First-principles data

DFT-r2SCAN run on C1 Hf1 Se1 Ti1 (space group P6̄m2) finished: resistivity times mean free path along worst axis = 53.0 ×10⁻¹⁶ Ω m²
r2SCAN+U run on CrP4O12 (space group C2/c) finished: field gradient Vzz (Cr) = 4.76 ×10²¹ V/m², field gradient's asymmetry (Cr) = 0.74, quadrupole coupling size (Cr) = 17.3 MHz, highest NQR line (Cr) = 9.40 MHz
DFT-r2SCAN run on Sc3ZrPt12 (space group P4/mmm) finished: resistivity times mean free path along worst axis = 20.7 ×10⁻¹⁶ Ω m²
r2SCAN+rVV10 run on Ba2 Bi2 O2 Se3 (space group C2/m) finished: electron mass (along b) = 0.14 m_e, electron mass (at 16° from a) = 3.1 m_e, electron mass (at 16° from the normal to the ab plane) = 5.2 m_e
DFT-r2SCAN run on HfMoIr6 (space group P4/mmm) finished: mean Bader basin volume (Hf) = 10.8 Å³, mean Bader basin volume (Mo) = 11.6 Å³, mean Bader basin volume (Ir) = 16.1 Å³
r2SCAN+rVV10 shifted to the HSE06 gap run on Ba3 O2 P2 S6 (space group P3̄m1) finished: refractive index at 589 nm (across c) = 2.18, refractive index at 589 nm (along c) = 2.05
DFT-r2SCAN run on Cu1 H4 La1 (space group P2₁/m) finished: sunlight absorbed by an opaque piece = 62 %, daylight through a 10 nm film = 42 %, width of hyperbolic range = 0.00 eV, mean interband ε2 from 800 to 2500 nm = 9.5
DFT-r2SCAN run on Ni1 Pt3 Ti1 (space group C2/m) finished: quadrupole coupling size (Ni) = 13.0 MHz, highest NQR line (Ni) = 6.87 MHz
DFT-r2SCAN run on Au1 Zn7 (space group Fm3̄m) finished: interband ε2 (3 eV) = 5.4, interband ε2 (5 eV) = 2.6
DFT-r2SCAN run on Ca3 K2 O10 Si3 (space group P1̄) finished: distance to the next valence band = 0.13 eV
DFT-r2SCAN run on As1 Ge1 Pd2 (space group Pmc2₁) finished: mean Bader charge (Pd) = -0.21 e, mean Bader charge (Ge) = 0.39 e, mean Bader charge (As) = 0.02 e
r2SCAN+rVV10 run on As1 P1 (space group P2/m) finished: nearest neighbours (P–P) = 2.22 Å, nearest neighbours (As–P) = 2.35 Å